Simulation summary

We ran ωB97X-D3(BJ) on the gas-phase protolysis Co(EtCp)2 + HCl → Co(EtCp)Cl + EtCpH (EtCpH: 1-ethylcyclopentadiene) and found that its length of the reacting Co–C bond in the first reactant is 2.08 angstrom, its Mayer bond order in reactant 1 of the Co–C bond involved in the reaction is 2.16, its Hirshfeld charge of Co in the first reactant is 0.11 e, its length of the reacting H–Cl bond in the second reactant is 1.28 angstrom and its second-reactant Mayer bond order for the H–Cl bond that undergoes reaction is 0.99.
We ran ωB97X-D3(BJ) on the reactant complex of the gas-phase reaction CoCp2 + Si(OCH3)(OSiH3)3 → Co(CH3O)Cp + Si(OSiH3)3(cyclo[CHCHCHCHCH]) (doublet; second reactant: a molecular model of a methoxy group; surface modeled: silica) and found that its cobalt–carbon distance for the bond that the reaction cleaves is 2.08 angstrom, its Co-C Mayer bond order (bond broken by the reaction) is 2.20, its silicon–oxygen distance for the bond that the reaction cleaves is 1.63 angstrom, its Si-O Mayer bond order (bond broken by the reaction) is 1.23, its separation of the cobalt and oxygen atoms between which the reaction forms a bond is 4.31 angstrom and its cobalt-oxygen bond order from Mayer analysis for the bond that the reaction forms is 0.00.
When the product complex of the gas-phase protolysis Co(EtCp)2 + HI → Co(EtCp)I + EtCpH (doublet; EtCpH: 1-ethylcyclopentadiene) is calculated with ωB97X-D3(BJ), the cobalt–carbon distance for the bond that the reaction cleaves is 2.11 angstrom, the Co-C Mayer bond order (bond broken by the reaction) is 1.06, the hydrogen–iodine distance for the bond that the reaction cleaves is 5.24 angstrom, the H-I Mayer bond order (bond broken by the reaction) is 0.00, the separation of the cobalt and iodine atoms between which the reaction forms a bond is 2.50 angstrom and the cobalt-iodine bond order from Mayer analysis for the bond that the reaction forms is 0.95.